{"formula": "PtCoO2", "sg": "R-3m", "case": "+3% biaxial strain in the (10-10) plane, other dimensions held", "xc": "DFT-r2SCAN", "mean distance to the nearest neighbour [Å]": 1.954, "shortest distance from Co to its first shell of neighbours [Å]": 1.919, "longest distance from Co to its first shell of neighbours [Å]": 1.937}
{"formula": "ordered Mg₀.₇₅Zn₀.₂₅Se", "sg": "Amm2", "case": "biaxially strained by +2% in the (010) plane", "xc": "DFT-r2SCAN", "calculated smallest direct gap [eV]": 2.514}
{"formula": "IrAgRb₂Cl₆", "sg": "P3̄m1", "xc": "DFT-HSE06", "volume [Å³ per atom]": 30.0}
{"formula": "ordered In₀.₈Al₀.₂P₀.₈Sb₀.₂", "sg": "R3m", "xc": "DFT-r2SCAN", "formation energy [eV per atom]": -0.35}
{"formula": "Nb₃KCs₂O₉", "sg": "P3m1", "xc": "DFT (LDA)", "remark": "doubtful: it includes the strain energy of another functional's geometry", "formation energy [eV per atom]": -2.74}
{"formula": "Sn₂GePb₂", "sg": "R3̄m", "xc": "MS2", "density of states within about 0.2 eV of the Fermi level [states/eV per atom]": 0.194}
{"formula": "InMnGaF6", "sg": "P312", "xc": "DFT-HSE06", "volume [Å³ per atom]": 17.1}
{"formula": "AlNb₂TiC₂", "sg": "P3m1", "xc": "DFT-PBEsol", "elastic constant C33 [GPa]": 323.8, "elastic constant C44 [GPa]": 152.8, "Poisson's ratio (Hill average)": 0.218, "longitudinal speed of sound in a polycrystal [km/s]": 7.885, "transverse speed of sound in a polycrystal [km/s]": 4.737, "elastic Debye temperature [K]": 664.6}
{"formula": "MgBa₂O₃", "sg": "Immm", "xc": "mBJ", "remark": "doubtful", "hole mass (harmonic mean over directions) [m_e]": 1.652}
{"formula": "MoNiCu2", "sg": "P4mm", "xc": "DFT-HSE06", "mean Fermi velocity [10⁵ m/s]": 4.785}
{"formula": "ordered W₀.₅Mo₀.₅O₃", "sg": "R3m", "case": "under 6 GPa pressure", "xc": "revPBE0", "calculated band gap [eV]": 4.17}
{"formula": "InKSe₂", "sg": "I4̄m2", "xc": "RPA@r²SCAN", "formation energy [eV per atom]": -1.05}
{"formula": "Hf3CO2", "sg": "Immm", "xc": "DFT-HSE06", "lowest optical phonon at the zone centre (negative if imaginary) [cm⁻¹]": 81.80}
{"formula": "BeSe₂", "sg": "Pa3̄", "xc": "r²SCAN+D3(BJ)-ATM", "volume [Å³ per atom]": 17.2}
{"formula": "Al₃TaCo₂", "sg": "Cmmm", "xc": "HISS", "remark": "without LO-TO splitting", "highest zone-center phonon frequency [cm⁻¹]": 417}
{"formula": "Au₃Pt", "sg": "P4/mmm", "xc": "DFT-r2SCAN", "lattice constant a [Å]": 2.903, "lattice constant c [Å]": 8.047, "density [g/cm³]": 19.25, "mean distance to the nearest neighbour [Å]": 2.854}
{"formula": "NiCuAg₈", "sg": "Cmmm", "case": "biaxially strained by +3% in the (001) plane", "xc": "HISS", "mean in-plane stress, positive in tension [GPa]": 2.311}
{"formula": "Cd₃SrO₄", "sg": "Pm3̄m", "xc": "PET-MAD-S 1.6 (machine-learned potential)", "lowest optical phonon at the zone centre (negative if imaginary) [cm⁻¹]": 97.42}
{"formula": "CuAgHgSiSeTe3", "sg": "P1", "xc": "DFT-PBEsol", "lowest optical phonon at the zone centre (negative if imaginary) [cm⁻¹]": 24.10}
{"formula": "Na2ZnGeSe4", "sg": "Pc", "xc": "DFT-r2SCAN", "volume [Å³ per atom]": 26.5}
{"formula": "Co₂CaGeP", "sg": "I4mm", "xc": "DFT-r2SCAN", "density [g/cm³]": 5.858, "mean distance to the nearest neighbour [Å]": 2.386, "lattice constant a [Å]": 3.826, "lattice constant c [Å]": 10.13, "mean distance from the Ca site to its 12 nearest neighbours [Å]": 3.034}
{"formula": "Pt₂Ta", "sg": "Immm", "case": "under 3 GPa pressure", "xc": "r²SCAN+SOC", "density of states within about 0.2 eV of the Fermi level [states/eV per atom]": 0.502, "mean Fermi velocity [10⁵ m/s]": 6.084}
{"formula": "InHfS₂", "sg": "R3̄m", "xc": "DFT-HSE06", "calculated band gap [eV]": 0.00}
{"formula": "BaSrSn2N4", "sg": "I-4", "case": "-1% uniaxial strain along [110]", "xc": "DFT-PBEsol", "remark": "without LO-TO splitting", "highest zone-center phonon frequency [cm⁻¹]": 655}
{"formula": "Sc2CuAgSe4", "sg": "Cm", "xc": "DFT-PBEsol", "mean electron effective mass [electron masses]": 0.77}
{"formula": "Ir₂Mo₅Ta", "sg": "P4̄m2", "xc": "DFT-r2SCAN", "volume [Å³ per atom]": 15.6}
{"formula": "ordered Sn₀.₅Ge₀.₅Se₂", "sg": "C2/m", "case": "biaxially strained by +1.5% in the (100) plane", "xc": "rVV10", "remark": "without LO-TO splitting", "highest zone-center phonon frequency [cm⁻¹]": 222}
{"formula": "InSi₂", "sg": "R3̄m", "xc": "DFT-PBEsol", "calculated band gap [eV]": 0.00}
{"formula": "Al₃PAsSb", "sg": "C222₁", "xc": "optB88-vdW", "volume [Å³ per atom]": 24.6}
{"formula": "ordered BaLaAs₀.₅P₀.₅", "sg": "Imma", "xc": "PET-OMAD-S (machine-learned potential)", "shear modulus (Hill average) [GPa]": 17.66, "Young's modulus (Hill average) [GPa]": 45.60, "Poisson's ratio (Hill average)": 0.291, "longitudinal speed of sound in a polycrystal [km/s]": 3.190, "transverse speed of sound in a polycrystal [km/s]": 1.733, "elastic Debye temperature [K]": 183.3}
{"formula": "ordered Mo₀.₅W₀.₅TiSiGe₃", "sg": "C2", "xc": "DFT-PBEsol", "longitudinal speed of sound in a polycrystal [km/s]": 5.928, "transverse speed of sound in a polycrystal [km/s]": 3.436, "elastic Debye temperature [K]": 462.8}
{"formula": "K₃SbTe₄", "sg": "I4̄3m", "xc": "DFT-PBEsol", "remark": "without LO-TO splitting", "highest zone-center phonon frequency [cm⁻¹]": 183}